DFT results

| Crystal | Symmetry | Case | Functional | Result |
|---|---|---|---|---|
| MgGeO2(OH)2 | #4 | - | r2SCAN+rVV10 | crystal density 4.36 g/cm3; energy relative to the most stable decomposition products 18 meV/atom; cohesive energy 4.64 eV atom⁻¹ |
| La2PdS5 | #55 | - | r2SCAN+rVV10 | crystal density 5.29 g/cm3; energy relative to the most stable decomposition products 73 meV/atom; cohesive energy 5.22 eV atom⁻¹; total DOS at the Fermi energy 0.05 per eV per atom |
| ThZr5Ni2 | #11 | - | r2SCAN meta-GGA | enthalpy of formation -0.2 eV atom⁻¹ |
| CuTiTaO5 | #14 | - | r2SCAN meta-GGA | modulus of elasticity in shear 36 GPa; Young's modulus 94 GPa |
| Hf3O | R-3c | - | DFT (PBEsol) | modulus of elasticity in shear 83 GPa; Young's modulus 212 GPa |
| GaMoSbSe5 | P3 | - | r2SCAN+rVV10 | calculated Eg^dir 0.70 eV |
| Ti2CrMn2C2 | #139 | - | r2SCAN meta-GGA | largest site-resolved magnetic moment 2.83 μ_B; magnetization 0.49 T; absolute spin polarisation at the Fermi level 31 % |
| GaTiN | #59 | without spin polarization | r2SCAN meta-GGA | mean atomic volume 13 Å³ per atom |